AlSc2YN4 (Cccm, orthorhombic) by DFT (LDA) -> hole conductivity effective mass (directional harmonic mean) 0.335 m_e
GaIn4P5 (Imm2, orthorhombic), +3% [001] uniaxial strain, lateral dimensions fixed by DFT-PBEsol -> hole conductivity effective mass (directional harmonic mean) 0.104 m_e, total energy per atom referenced to zero strain 6.589 meV per atom, uniaxial normal stress (compression negative) 2.922 GPa
moschelite (HgI), uniaxially strained by +1.5% along [100] by BLYP+D3(BJ) (remark: doubtful: the gap is so narrow that the bands may be inverted) -> hole conductivity effective mass (directional harmonic mean) 0.357 m_e
CdPtF6 (R-3m) by DFT-PBE (remark: doubtful) -> hole conductivity effective mass (directional harmonic mean) 5.772 m_e